DFT results

Q: What does r²SCAN give for orthorhombic Sc3As2 [Pnma, No. 62]?
A: The nearest-neighbour Sc–As distance is 2.69 Å.

Task: estimate the r²SCAN result for rhombohedral Ca4HgCdPb2 [R-3m, No. 166].
Answer: 5d-projected electron count per Hg site in the occupied bands 10, occupied Hg 5d band center relative to the Fermi level -7.86 eV, 4d-projected electron count per Cd site in the occupied bands 10, occupied Cd 4d band center relative to the Fermi level -9.40 eV, 6s-projected electron count per Pb site in the occupied bands 1.8 and occupied Pb 6s band center relative to the Fermi level -8.86 eV

Q: What does r²SCAN give for trigonal NaAgGeF6 [P-31c, No. 163]?
A: The 4d-projected electron count per Ag site in the occupied bands is 10, the barycentre of the filled part of the Ag 4d band referenced to the valence band edge E_v is -0.53 eV, the 4s-projected electron count per Ge site in the occupied bands is 0.5, the barycentre of the filled part of the Ge 4s band referenced to the valence band edge E_v is -8.86 eV, the 4p-projected electron count per Ge site in the occupied bands is 0.7 and the barycentre of the filled part of the Ge 4p band referenced to the valence band edge E_v is -6.16 eV.

Q: What does r²SCAN+rVV10 give for elpasolite Cs2NaTbCl6?
A: The rigidity modulus is 14.2 GPa, the modulus of elasticity is 35.7 GPa, the Poisson's ratio (μ) is 0.26, the crystallographic density D_x is 3.62 g/cm³, the bulk modulus B is 24.6 GPa and the elastic anisotropy index Aᵁ is 0.43.

Q: What does r²SCAN shifted to the HSE06 gap give for orthorhombic K3LiP2O7 [C2221, No. 20]?
A: The n(0) is 1.54, the clamped-ion dielectric permittivity ε(∞) is 2.37, the 589 nm refractive index is 1.55, the long-wavelength refractive-index anisotropy is 0.006, the double refraction for 589 nm light is 0.007 and the V-number is 82.

Task: estimate the r²SCAN result for monoclinic Sr8Cu4Mn6O15S4 [C2/m, No. 12].
Answer: mean Bader effective charge Q_B of Sr 1.58 e, mean Bader effective charge Q_B of Cu 0.43 e, mean Bader effective charge Q_B of Mn 1.70 e, mean Bader effective charge Q_B of O -1.32 e and mean Bader effective charge Q_B of S -1.18 e

Task: estimate the r²SCAN+rVV10 result for InBi2 [P21/m].
Answer: occupied Bi 6p band center relative to the Fermi level -2.58 eV

Task: estimate the r²SCAN+U result for triclinic V4(P4O13)(PO4)(P2O7) [P-1, No. 2].
Answer: effective density of states in the valence band at 300 K 6.4e+20 cm^-3, spacing between the uppermost valence band and the next one of like spin 0.00 eV and ΔE to VB top of opposite spin 1.73 eV

Q: What does r²SCAN+rVV10 give for rhombohedral KLi2SbCl6 [R-3, No. 148]?
A: The barycentre of the filled part of the Cl 3p band referenced to the valence band edge E_v is -2.32 eV.

Task: estimate the r²SCAN+U result for triclinic TiV3O8 [P1, No. 1].
Answer: elastic modulus c24 -12.4 GPa, elastic modulus c25 6.6 GPa, elastic modulus c26 4.0 GPa, elastic modulus c34 2.9 GPa, elastic modulus c35 7.8 GPa and elastic modulus c36 6.2 GPa

Task: estimate the r²SCAN result for CaY2Ag3In3 [Amm2].
Answer: intensity reflection coefficient at 450 nm 50 %, intensity reflection coefficient at 550 nm 52 %, intensity reflection coefficient at 633 nm 59 % and intensity reflection coefficient at 650 nm 60 %

Q: What does r²SCAN give for monoclinic Sr3PdCu [P21/m, No. 11]?
A: The elastic modulus c44 is 17.7 GPa, the elastic modulus c55 is 10.5 GPa, the elastic modulus c66 is 11.7 GPa, the elastic modulus c15 is 9.8 GPa, the elastic modulus c25 is -4.5 GPa and the elastic modulus c35 is -2.0 GPa.

Q: What does r²SCAN+rVV10 shifted to the HSE06 gap give for PbSe3 [P21/m]?
A: The n(0) is 4.18, the clamped-ion dielectric permittivity ε(∞) is 17.5, the 589 nm refractive index is 4.01, the long-wavelength refractive-index anisotropy is 0.528, the double refraction for 589 nm light is 1.077 and the direct optical absorption onset E_onset at 1 μm⁻¹ is 0.61 eV.

Task: estimate the r²SCAN result for Ca9In3N2 [P-3m1].
Answer: incompressibility 39 GPa

Q: What does r²SCAN give for In4Ga [P4/nbm]?
A: The imaginary part of the interband dielectric function at 0.5 eV is 143, the imaginary part of the interband dielectric function at 0.75 eV is 84, the imaginary part of the interband dielectric function at 1 eV is 109, the imaginary part of the interband dielectric function at 1.25 eV is 66, the imaginary part of the interband dielectric function at 1.5 eV is 34 and the imaginary part of the interband dielectric function at 2 eV is 22.

Q: What does r²SCAN give for Zr3Pd2Zn9 [Immm]?
A: The absorption cross section per unit volume of a small sphere in water from 400 to 700 nm is 20 μm²/μm³ and the absorption cross section per unit volume of a small sphere in water from 700 to 1350 nm is 4.5 μm²/μm³.